amorphous HfO2 on amorphous SiO2, Hf atom (bonded to 1 H at 1.80 Å and 5 O at 2.05 to 2.31 Å; bonded to the added H; 1.0 Å into the amorphous HfO2 from the interface) at interstitial H (charge -1; 0.5 Å into the amorphous SiO2 from the interface) in a stack | HSE06 ΔSCF (remark: atoms' shifts narrowly missed their lab check; one small model of the interface; includes a wider rearrangement of the stack; the frozen core made Hf's shifts 21% too large in test molecules) | core-level Hf 4f binding-energy shift (relative to the same atom without the defect) -0.46 eV